Task: estimate the GLLB-SC result for monoclinic Mo$_3$SSe$_5$ [Cm] (remark: doubtful).
Answer: electron effective mass m* 0.57 m_e